Calculated properties

Ca₂Pt₃PdAl₄ in P4̄m2, neutral Al antisite on the Pd site (Al_Pd), 40-atom cell by r2SCAN meta-GGA → density of states within about 0.4 eV of the Fermi level 0.454 states/eV per atom
Ca₂CuO₃ in Immm, Y at the Ca position (Y_Ca), 25% Y by HSEsol → density of states within about 0.4 eV of the Fermi level 0.193 states/eV per atom